| formula | space group | system | functional | mean atomic volume [Å^3/atom] |
|---|---|---|---|---|
| CSe$_{2}$ | P$\bar{3}$m1 | - | optB88-vdW | 17.9 |
| La$_{6}$YSe$_{8}$ (lanthanum yttrium selenide) | Fm$\bar{3}$m | - | PET-OMat-S (machine-learned potential) | 29.8 |
| NbCoNO | P4/nmm | - | LDA | 9.0 |
| SrCaGeO$_{4}$ | Cmcm | - | PBEsol | 12.3 |
| CdHgZn8Se6Te4 | C2 | - | PET-OMat-S (machine-learned potential) | 27.2 |
| LiAgCrO$_{4}$ (lithium silver chromium oxide) | I$\bar{4}$ | uniaxially strained by +2.4% along [001] | LDA | 13.6 |
| Ag$_{3}$VSSe$_{3}$ | R3m | - | PET-OMat-S+D3(BJ) (machine-learned potential) | 26.8 |
| Nb$_{3}$Cr intermetallic | P4/mmm | - | HSE06 | 16.2 |